At the r2SCAN+rVV10 level, a vanadium-on-Mo substitution in rhombohedral moly disulfide shows a Bader charge of the V atom in charge state -1 of 1.46 e. At the r²SCAN level, a vanadium-on-Al substitution in normal spinel magnesium aluminium oxide shows a Bader charge of the V atom in charge state +2 of 2.41 e, a Bader charge of the V atom in charge state +1 of 2.22 e, a Bader charge of the V atom in charge state 0 of 1.91 e and a Bader charge of the V atom in charge state -1 of 1.44 e.